- diffusion of the pair of substitutional Mn and a vacancy on Al sites along the Σ5 (310)[001] symmetric tilt grain boundary in L12 Al3Sc: DFT (PBEsol) (remark: not checked against measurements) migration energy along [001] 2.15 eV, migration energy along [1-30] 3.53 eV, lowest-direction migration energy relative to bulk 0.96 eV, migration barrier in the easiest direction minus the bulk's, plus the segregation energy -1.47 eV
- adsorbate-free W (110) facet, Sn atom (bonded to 4 W of the surface) of reacted SnCl4 (split into Sn (on W) and 4 × Cl (on W)), coverage = 0.88/nm2: r2SCAN on r2SCAN+rVV10 geometries (remark: other products may be lower) Bader atomic charge q(Sn) in the electronic ground state 0.02 e, final-state partial charge on Sn from Bader analysis, including the charge of the core hole -0.25 e, gain in QTAIM electron population of the adsorbate due to the core hole (exaggerates the charge transfer) 1.26
- on Mo(110), the step Mo(cyclo-C(CHCH3)CHCHCHCH)(a) → Mo(a) + cyclo-C(CHCH3)CHCHCHCH(a): RPBE//rev-vdW-DF2 (remark: an adsorbate's ring lies on the surface, and has nearly left its metal) intrinsic activation energy of the surface step, from the adsorbed reactant 0.11 eV
- beta-SiC, pair made of a boron-for-carbon substitution and interstitial hydrogen, 3C polytype, charge +1, spin 1/2, about C2v symmetry, nucleus: Si with 3 C at 1.87 to 1.88 Å and 1 B at 2.01 Å, 2.01 Å from the atom with the most spin, mean of 2 alike: HSE06 hybrid DFT (remark: probably depends on the cell's size; the isotropic part lacks core polarization) Fermi-contact hyperfine coupling a for silicon-29 9.43 MHz, b(²⁹Si) (A∥ = a + 2b) -11.6 MHz
- α-Al2O3 [R-3c], pair made of a magnesium-for-aluminum substitution and a zinc-for-aluminum substitution, charge 0, spin 1, about C1 symmetry, nucleus: O with 3 Al at 1.87 to 2.00 Å and 1 Zn at 2.05 Å, 2.63 Å from the atom with the most spin: r2SCAN on HSE06 geometries Voronoi atomic spin population ρ 0.168 electrons
- wurtzite ZnO [P63mc], Ag on Zn's site next to Li on Zn's site, in its lowest form at each charge: r2SCAN meta-GGA (remark: not checked against measurements) acceptor ionization energy (0/−) 0.19 eV, dε(0/-1)/dP, referenced to the VBM -7 meV/GPa, d[EC − ε(0/-1)]/dP 17 meV/GPa
- Pt(CH2CHCH2)2* → Pt(CH2CHCH2)(CH2CHCH)* + H* on Pt(111): optB88-vdW//rev-vdW-DF2 (remark: this method puts whole depositions too far uphill) reaction energy with each species adsorbed separately 0.13 eV
- hydroxylated monoclinic-phase HfO2(001) at 7.6 bridging OH per nm², reaction O-H* + O-Ta(NtBu)(NEt2)2* → (O)2Ta(NtBu)(NEt2)* + HNEt2 (later ligand exchange; following O-H* + Ta(NtBu)(NEt2)3 → O-Ta(NtBu)(NEt2)2* + HNEt2; the grafted Ta is bonded to two O and one OH of the surface), calculated in a cell of 1.06 square nanometers: HSE06-D3(BJ)//r2SCAN+rVV10 (remark: r2SCAN+rVV10 missed its lab check on barriers; the path ends above the lowest product, and the step's own rise may be far lower) maximum rise in energy from any state to a later one on the full reaction and desorption profile 1.70 eV
- IrH(CO)4 adsorbed on the Ir(111) surface precovered with 5.8 × 10^14 NH/cm², 1.03 nm² of surface per periodic cell: optB88-vdW//rev-vdW-DF2 (remark: the same calculation in rev-vdW-DF2 missed its lab check on clean surfaces; the layer rearranges into a higher form than its reference, and a lower one may exist; an adsorbed state may be short-lived) E_ads (negative if bound) -2.65 eV
- wurtzite AlN [P63mc], pair made of a lithium-for-aluminum substitution and a scandium-for-aluminum substitution, charge -1, spin 1/2, about Cs symmetry, nucleus: Li with 4 N at 1.95 to 2.29 Å, part of the defect, 2.29 Å from the atom with the most spin: HSE06 hybrid DFT a_iso(⁷Li) -7.57 MHz, anisotropic ⁷Li hyperfine constant b (A∥ = a + 2b) 2.62 MHz, ⁷Li quadrupole coupling constant (QCC) -0.39 MHz, EFG asymmetry parameter η 0.14, Voronoi atomic spin population ρ 0.017 electrons, PAW-sphere s spin population of the atom -0.001 electrons
- amorphous In2O3, 72 In atoms, defect-free, quenched sample 7: r2SCAN with semicore states (remark: such values missed their lab check, which had only other elements; a learned potential made the glass) overall mean magnitude of the ¹¹⁵In NMR quadrupolar coupling C_Q 221 MHz, average absolute nuclear quadrupole coupling constant (C_Q) of ¹¹⁵In for the 6 sites with 4-fold oxygen coordination 276 MHz, average absolute nuclear quadrupole coupling constant (C_Q) of ¹¹⁵In for the 32 sites with 5-fold oxygen coordination 249 MHz, average absolute nuclear quadrupole coupling constant (C_Q) of ¹¹⁵In for the 34 sites with 6-fold oxygen coordination 185 MHz
- nitrided SiO2 on the polar faces of 4H-SiC, O atom (bonded to 3 Si at 1.75 to 1.76 Å; 4.2 Å from the defect's centre; 3.1 Å into the amorphous SiO2 from the interface at the Si face (0001) of 4H-SiC) at an O vacancy (charge +1; spin moment 1 μB; 5.4 Å into the amorphous SiO2 from the interface at the C face (000-1) of 4H-SiC) in a stack: PBEsol ΔSCF on HSE06 geometries (remark: atoms' shifts narrowly missed their lab check; one small model of the interface; the mean of any spin-split line; the carrier is trapped on other atoms nearby; not converged with the cell's size) O 1s binding energy shift relative to the average inside the defect-free amorphous SiO2 1.76 eV